compound  space group  system  method  remark  result
clean Rh(111)  -  Si atom (in CH3Cl2Si; bonded to C and 2 Cl, and to Rh of the surface) of reacted SiMeCl3 (split into CH3Cl2Si (on Rh) and Cl (on Rh)), adsorbed at an areal density of 1.01/nm²  PBEsol ΔSCF on r²SCAN+rVV10 geometries  not checked against measurements; other products may be lower  core-level Si 2p3/2 binding-energy shift (relative to Si bonded to C and 3 Cl in gaseous SiMeCl3, after adding the adsorbate-free surface's work function) -2.84 eV
adlayer of MoCp on Mo(110)  -  1.75 nm² of surface per periodic cell  rev-vdW-DF2  not checked against measurements; lies above a mixture of thinner and denser layers in rev-vdW-DF2  integral formation energy per adsorbate at 1.1 nm⁻², Mo(s)/CH4(g)/H2(g) references 4.46 eV; integral formation energy per adsorbate at 2.3 nm⁻², Mo(s)/CH4(g)/H2(g) references 4.50 eV
GaN(10-10) surface with one OH on every surface Ga atom and one H on every surface N atom  -  etch step *Ga + *OH + HF(g) + H2O(g) → *Ga-F + H2O(g) + H2O(g) (HF turning OH into H2O, with H2O as the proton's relay), computational cell spanning 0.99 nm² in the surface plane  rev-vdW-DF2//r²SCAN+rVV10  not checked against measurements  co-adsorption energy of the two reactant molecules (negative if bound) -1.24 eV; overall reaction energy (isolated reactants to isolated products) -0.23 eV; energy of the separated products relative to the separated reactants for the best site found -0.23 eV; adsorbed product complex energy with respect to the isolated reactants -1.21 eV; combined desorption energy of the two volatile products 0.99 eV
amorphous 2:3:1 indium-gallium-zinc oxide  -  O atom (neighbours In at 2.10 Å (which has 5 O), In at 2.13 Å (5 O), In at 2.22 Å (6 O), In at 2.31 Å (6 O)), non-defective cell, melt-quench realization 2  LAK ΔSCF on r²SCAN geometries  not checked against measurements; a learned potential made the glass  O 1s core-level binding energy shift relative to the O average in the defect-free film -0.12 eV
α-quartz SiO2(0001) with 9.7 geminal silanols per nm², then modified (OH replaced by Cl: 0.7 per nm²)  -  recoil ejection of Cl from the surface, kick along the outward normal to the Cl atom, which has 1 Cl-Si bond to the surface and is outermost, 1.44 nm² cell at 0 K  r²SCAN  not checked against measurements  unrelaxed removal energy of neutral Cl (all atoms fixed) 5.06 eV
pristine (001) facet of C54-type TiSi2  -  O atom (bonded to C and Al, and to Ti of the surface) of intact adsorbed AlMe2(OiPr), adsorbed at an areal density of 0.64/nm²  r²SCAN on r²SCAN+rVV10 geometries  the thin slab distorts; the surface is metastable, as it has a lower form; a bond of the surface opens  Bader charge on O in the ground state -1.35 e; Bader charge of O with the core hole (hole charge included) -0.81 e; increase in the adsorbate's Bader electron population with the core hole (an overestimate of the charge transfer) 0.42
the aqueous equilibrium [Mg(H2O)6]²⁺ + NO3⁻ ⇌ [Mg(NO3)(H2O)5]⁺ + H2O  -  ligand, in any protonation state: nitrate  ωB97M-V/SMD//B3LYP-D4 with no outer waters  this method missed its lab check; the method's mean absolute error on like measurements is 8.1 log units  log10 of the stability constant at 25 °C 0.5; ΔG°_rxn(25 °C) -2.8 kJ mol⁻¹
gaseous SrMe  -  name: methylstrontium  ωB97X-D3(BJ)  -  charge on the Sr atom from Hirshfeld population analysis (HPA) 0.47 e; net Hirshfeld charge on the Me ligand -0.47 e; spin population (Hirshfeld) of the strontium atom 0.94; net Hirshfeld spin population (α − β) on Me 0.06
cubic scandium(III) oxide  -  H interstitial, lowest-energy configuration for each charge state  DD-r²SCAN  not checked against measurements  relaxation volume at charge -1, Fermi level at the top of the valence band 3.6 Å³; relaxation volume in charge state -1 with the Fermi level at the conduction band minimum 2.3 Å³; slope of defect formation energy vs. (001) biaxial tensile strain, charge state -1, Fermi level at VBM -48 meV/%; lowest slope of formation energy vs. tensile strain among defect orientations, uniaxial stress along [110], charge -1, Fermi level at the valence band maximum -29 meV/%; maximum strain derivative of the defect formation energy over orientations, uniaxial tension along [110], charge state -1, Fermi level at the VBM -8 meV/%
Si0.5Ge0.5(100)-(2×1), with one F on each dimer atom  -  etch step (*Ge)2GeF2 → the surface without it + GeF2(g) (GeF2 leaving; once the site has reacted with 1 F2), 1.22 nm² cell  RPBE//r²SCAN+rVV10  r2SCAN+rVV10 missed its lab check on desorption; one random arrangement of the alloy  ΔE_rxn including desorption of the products 0.67 eV; desorption energy of the gaseous reaction product 0.05 eV
interstitial hydrogen in amorphous indium gallium oxide (In:Ga = 3:1)  -  mean over samples  r²SCAN + transition-state theory  a learned potential made the glass; the activation energy is too high, to judge by measurements  trap-limited defect diffusivity at 100 °C as log10(D in cm²/s), E_F at the CBM, trapping in charge state -1 -18.3; trap-limited defect diffusivity at 200 °C as log10(D in cm²/s), E_F at the CBM, trapping in charge state -1 -14.8; trap-limited defect diffusivity at 300 °C as log10(D in cm²/s), E_F at the CBM, trapping in charge state -1 -12.5; trap-limited defect diffusivity at 400 °C as log10(D in cm²/s), E_F at the CBM, trapping in charge state -1 -10.9
unpassivated clean GaAs(110) surface  -  reaction SiH4(g) → SiH3* + H* (dissociative adsorption; SiH3 goes to the As atom and H to the Ga atom) at two top atoms that surface each other across a trough (bare Ga and bare As), cell cross-section 1.35 nm² parallel to the surface  RPBE//r²SCAN+rVV10  not checked against measurements  adsorption energy of the reactant before it reacts (negative values mean binding) 0.15 eV; E(product) − E(separated reactants) 0.37 eV
bare Cu(111)  -  reaction AcOH → C2H3O2* + H* (by C-H scission; AcOH = acetic acid), 0.88 nm² cell, gas at 10 Pa  transition-state theory on r²SCAN+rVV10  this method missed its lab check on sticking probabilities; assumes that the H is carried off; with estimated vibrations  common logarithm of the net per-site reaction rate in s⁻¹ at 150 °C, competition from other reactions ignored -4.9; common logarithm of the net per-site reaction rate in s⁻¹ at 250 °C, competition from other reactions ignored -3.7; common logarithm of the net per-site reaction rate in s⁻¹ at 350 °C, competition from other reactions ignored -2.9; common logarithm of the net per-site reaction rate in s⁻¹ at 450 °C, competition from other reactions ignored -2.3
diamond cubic Si  Fd-3m  Zn on Si's site next to interstitial Li, net spin 1 μB at charge 0 and 0 μB at charge -1  HSE06 + one-dimensional multiphonon theory  the carrier changes its orbital on the way; from an extrapolated curve; other routes probably dominate; such values missed their lab check badly, and real capture can be far faster  electron capture cross-section σ_n at room temperature via direct multiphonon emission, defect charge q = 0 before capture 1.2e-24 cm²; electron capture cross-section σ_n at 450 K via direct multiphonon emission, defect charge q = 0 before capture 1.3e-22 cm²; C_n (300 K, direct multiphonon capture, defect charge q = 0 before capture) 2.5e-17 cm³/s
clean Co(0001)  -  O atom (bonded to C, and to Co of the surface; one of 3 alike) of intact adsorbed Mo(CO)6, adsorbed at an areal density of 1.19/nm²  r²SCAN on r²SCAN+rVV10 geometries  at best metastable, as a reacted form is lower  Bader charge on O in the ground state -1.13 e; Bader charge of O with the core hole (hole charge included) -0.77 e; increase in the adsorbate's Bader electron population with the core hole (an overestimate of the charge transfer) 0.91; CLS_max − CLS_min for O 1s over like atoms (initial state) 0.34 eV
amorphous GaZnO_x (Ga/Zn = 1/2)  -  Zn atom (bonded to 4 O; 3.79 Å from the defect) at an O vacancy (charge 0; the missing O was bonded to 1 Ga and 2 Zn; nearest metals Ga at 1.5 Å, Zn at 1.6 Å, Zn at 2.0 Å, Ga at 3.1 Å and Zn at 3.6 Å)  HSE06 on r²SCAN geometries  such values missed their lab check; a learned potential made the glass  electric quadrupole interaction constant C_Q(⁶⁷Zn) 3.4 MHz
missing O atom near the interface of amorphous HfO2 with amorphous In3GaZn2O8  -  z = 0.5 Å into a-In3GaZn2O8 (z = 0 at interface 1), bonding neighbors: 1 Ga, 1 Hf, 1 Zn, E_F = 0 at the a-In3GaZn2O8 VBM, O2 molecules as chemical potential reference  HISS  one site in one model; a lower structure may be missing; not checked against measurements  defect formation energy E_f for q = +2 -0.56 eV
CaPd2Al3  P6/mmm  r2SCAN structure  HSE06 + Boltzmann transport with a constant mean free path  the same calculation in r2SCAN missed its lab check; a component's sign depends on the scattering that is assumed  ordinary R_H (B ∥ a, B → 0, 295 K) 2.05 ×10⁻¹⁰ m³/C; weak-field ordinary Hall constant at 295 K for a c-axis field (positive if hole-like) -5.08 ×10⁻¹⁰ m³/C; ordinary Hall coefficient R_0 in the weak-field limit at 295 K, averaged over directions (negative for electron-like carriers) -0.330 ×10⁻¹⁰ m³/C
amorphous form of Ga2O3  -  O atom (bonded to 3 Ga; 2.73 Å from the defect) at an O vacancy holding one H (charge -1; as H on metal; the missing O was bonded to 4 Ga; nearest metals Ga at 1.2 Å, Ga at 1.5 Å, Ga at 3.2 Å, Ga at 3.4 Å and Ga at 3.4 Å)  r²SCAN  not checked against measurements; a learned potential made the glass; metals trap two of the electrons, and in HSE06 such forms are almost never as stable as charge +1; without the cell's charged background, about 0.2 eV higher per unit of positive charge; with the core hole its sign may differ  O 1s binding energy shift in the initial-state approximation, relative to the O mean in the pristine film -0.44 eV; initial-state ΔBE(O 1s) vs. the same atom without the defect 0.02 eV
the gas-phase reaction Ti(NMe2)3(dmp) → Ti(NMe2)3 + dmp  -  dmp: 3-dimethylaminopropyl  CCSD(T)//PBE0-D3(BJ)  not checked against measurements  bond dissociation energy at 298 K (as an enthalpy) 297.7 kJ mol⁻¹
a shorted capacitor of tetragonal (P4mm) PbTiO3 (001) between Pt(001) electrodes  -  17 cation planes thick, ending in PbO, fcc Pt strained to fit the film, single domain, with Ba in place of all the outermost cations at its top interface, polarized toward the top interface  PBEsol with a finer k-mesh on r²SCAN+rVV10 geometries  the same calculation in HSE06 missed its lab check; carriers spilled into the film in r2SCAN+rVV10, so barriers and fields reflect a pinned band edge, not the interface  Φ_n (P pointing away from the interface) 1.02 eV; electron barrier height for polarization directed toward the interface -0.08 eV; Φ_p (P pointing away from the interface) 0.62 eV; p-type Schottky barrier with polarisation pointing towards the interface 1.72 eV
wet-etch step in which H3PO4 in water breaks the Si-N bond of the SiCN cluster model Si(OH)3-N(CH3)2  -  plus 3 explicit H2O, etchant conc. 1 M, proceeding associatively  PBE0-D3(BJ)/SMD//B3LYP-D4  this method missed its lab check  ΔG of the reactant complex vs. separated reactants (25 °C) -37.7 kJ mol⁻¹; relative Gibbs energy of TS1 (Si-O formation, 25 °C, separated reactants taken as zero) -12.7 kJ mol⁻¹; free energy of the adduct intermediate relative to the isolated reactants at 25 °C -38.5 kJ mol⁻¹; Gibbs energy at 25 °C of the second transition state, where the silicon–nitrogen bond breaks, referenced to infinitely separated reactants -12.0 kJ mol⁻¹; ΔG(separated reactants → product complex) at 25 °C -107.4 kJ mol⁻¹
amorphous Si3N4 film surface with NH2 and NH site densities of 4.3 and 4.3 nm⁻², respectively  -  reaction [CHO2]* + MoO2Cl2 → Cl* + [CHO2]MoO2Cl at a full inhibitor layer of HCOOH (bound by HCOOH + NH2* → CHO2* + NH3; 4.3 per nm²), less one molecule per cell,, cell footprint 1.16 nm²  HSE06-D3(BJ)//r²SCAN+rVV10  not checked against measurements; an unconfirmed saddle; its edge-sharing tetrahedra may be unusually reactive; one patch of a glass that a learned potential made; the slab has a lower form  transition-state energy relative to the separated reactants 0.50 eV; barrier height measured from the adsorbed state 1.75 eV
AlN  P63mc  cleavage through a sheet of Be on Al sites in the (10-10) plane, wurtzite structure, 1.62 Be per nm² or 1 per 4 primitive cells of the plane, neutral cell, cut between atomic planes 1.79 Å apart, with Al and N outermost on both sides  r²SCAN  not checked against measurements  change in unrelaxed cleavage energy per Be atom with respect to the pristine crystal -0.92 eV; maximum traction under rigid separation 43.3 GPa; relative change in peak traction with respect to the pure crystal -2.8 %
gas-phase reaction SbCl2(SH) → SbCl2 + SH  -  -  PBE0-D3(BJ)  not checked against measurements  bond dissociation energy at 298 K (as an enthalpy) 255.1 kJ mol⁻¹; reaction entropy ΔS_r (298 K, 1 bar) 146 J/(mol K)
C on Si's site near the interface of SiO2 on the polar faces of 4H-SiC  -  3.8 Å into the 4H-SiC from interface 2, the C face, (000-1), of 4H-SiC against SiO2, at a site bonded to 4 C  r²SCAN  one site in one model; its depth differs with its charge; the same calculation in HSE06 missed its lab check  defect effective U parameter centered on charge state 0 3.65 eV
W adatom on free-standing monolayer 2H-WTe2  -  -  HSE06  the defect holds the carrier little better than the perfect sheet does; the same atoms are lower as another defect; such values missed their lab check  acceptor ionization energy (0/-1) 1.70 eV; (0/-1) level's depth below the conduction band minimum -0.18 eV; vacuum-referenced (0/-1) charge transition level -3.29 eV
AlH2F* → AlH2* + F* on Al/Ir-terminated IrAl(110)  -  -  rev-vdW-DF2  this method missed its lab check; the saddle has no imaginary mode on a rigid slab  transition-state energy relative to the gas-phase reactant -2.02 eV
AlF2(ads) → AlF(ads) + F(ads) on the Ir(111) surface  -  -  harmonic transition-state theory on RPBE//rev-vdW-DF2  -  decadic logarithm of the forward rate coefficient in s⁻¹ at 200 °C -0.9; decadic logarithm of the forward rate coefficient in s⁻¹ at 300 °C 1.4; decadic logarithm of the forward rate coefficient in s⁻¹ at 400 °C 3.0; lg(k_rev/s⁻¹) at 300 °C, site-normalised, unit coverages 10.8
wurtzite Al0.83Sc0.17N doped with 8.33% Lu on the cation sites  -  0 GPa, Al36Sc8Lu4N48 quasirandom supercell, single configuration, one polar domain  r²SCAN  not checked against measurements  second-order elastic constant C11 319 GPa; second-order elastic constant C12 145 GPa; second-order elastic constant C13 126 GPa; second-order elastic constant C33 251 GPa; second-order elastic constant C44 103 GPa
wurtzite ZnO doped with 8.33% Be on the cation sites  -  (0001) film, +2% biaxial strain, one Zn44Be4O48 SQS  r²SCAN+rVV10  -  mean basal-plane Born effective charge of Zn (⊥ c) 2.09 e; mean Born dynamical charge of Zn along [0001] or [001] (c axis) 2.12 e; mean basal-plane Born effective charge of Be (⊥ c) 1.99 e; mean Born dynamical charge of Be along [0001] or [001] (c axis) 1.97 e; mean basal-plane Born effective charge of O (⊥ c) -2.08 e; mean Born dynamical charge of O along [0001] or [001] (c axis) -2.11 e
amorphous 1:1:4 indium-gallium-zinc oxide  -  Zn atom (bonded to 4 O at 1.89 to 2.13 Å), non-defective cell, melt-quench realization 1  r²SCAN with semicore states  such values missed their lab check; a learned potential made the glass; the sign means little, as η is near 1  electric quadrupole interaction constant C_Q(⁶⁷Zn) -24.6 MHz